When the (310) surface of LaAg8Al4 (I4/mmm) is calculated with r²SCAN, the surface energy is 1.15 J/m².

We ran r²SCAN on the (110) surface plane of aluminium selenide (Al<sub>2</sub>Se<sub>3</sub>) (Cc, monoclinic) (remark: may be polar) and found that its surface energy is 0.44 J/m².

When the Nb<sub>3</sub>Mo<sub>3</sub>AlSn (001) surface (Pmm2, orthorhombic) is calculated with r²SCAN+rVV10, the surface energy is 2.75 J/m².

When the Ba<sub>7</sub>In<sub>3</sub>O<sub>2</sub> (100) surface (Cmmm, orthorhombic) is calculated with r²SCAN, the surface energy is 0.45 J/m².

When the ThOs<sub>2</sub>Ge<sub>2</sub> (103) surface (I4/mmm, tetragonal) is calculated with r²SCAN+rVV10, the surface energy is 1.82 J/m².

We ran r²SCAN+rVV10 on the Cd<sub>3</sub>Te<sub>2</sub>S (101) surface (Cc, monoclinic) and found that its surface energy is 0.42 J/m².

When the B27 hafnium monoboride (101) surface is calculated with GGA-PBEsol, the surface energy is 2.73 J/m².

When the Sc<sub>3</sub>AgS (110) surface (Pnma, orthorhombic) is calculated with r²SCAN, the surface energy is 1.26 J/m².

When the Mg<sub>3</sub>MnRh<sub>4</sub> (100) surface (Im-3m, cubic) is calculated with r²SCAN, the surface energy is 1.97 J/m².

We ran r²SCAN+rVV10 on the ordered ZnSnSb<sub>0.5</sub>P<sub>1.5</sub> (110) surface (C2, monoclinic) (remark: may be polar) and found that its surface energy is 0.84 J/m².

When the LiSrBi (100) surface (Pnma, orthorhombic) is calculated with r²SCAN, the surface energy is 0.67 J/m².

When the HgBeSe<sub>2</sub> (110) surface (I-42d, tetragonal) is calculated with r²SCAN+rVV10, the surface energy is 0.47 J/m².

We ran r²SCAN on the (11-1) surface plane of diopside (calcium magnesium metasilicate) and found that its surface energy is 1.22 J/m².

When the Co<sub>6</sub>Ge<sub>2</sub>B (011) surface (Amm2, orthorhombic) is calculated with r²SCAN, the surface energy is 1.51 J/m².

When the zirconium tin carbide MAX phase (0001) surface is calculated with r²SCAN, the surface energy is 1.88 J/m².

We ran r²SCAN+rVV10 on the (10-14) surface of Sn4As3 (R-3m) and found that its surface energy is 0.58 J/m².

When the TiVW<sub>2</sub> (100) surface (Immm, orthorhombic) is calculated with r²SCAN, the surface energy is 3.04 J/m².

When the filled skutterudite CaOs<sub>4</sub>Sb<sub>12</sub> (310) surface (Im-3, cubic) is calculated with r²SCAN, the surface energy is 0.96 J/m².

We ran r²SCAN on the scheelite-type lithium samarium molybdate (112) surface (I-4, tetragonal) and found that its surface energy is 0.58 J/m².

When the La<sub>2</sub>MgNiO<sub>6</sub> (02-21) surface (R-3, rhombohedral) (no spin) is calculated with r²SCAN+U (remark: may be polar), the surface energy is 1.81 J/m².

When the (021) surface of Sn2MoO6 (Cmmm) is calculated with r²SCAN (remark: may be polar), the surface energy is 1.03 J/m².

We ran r²SCAN+rVV10 on the chalcopyrite BeSnAs<sub>2</sub> (213) surface (remark: may be polar) and found that its surface energy is 1.10 J/m².

We ran r²SCAN on the Al<sub>2</sub>GeTe (110) surface (I-42d, tetragonal) and found that its surface energy is 0.68 J/m².

We ran r²SCAN on the ordered K<sub>0.625</sub>Li<sub>0.375</sub>TiO<sub>5</sub>As (110) surface (P1, triclinic) and found that its surface energy is 0.68 J/m².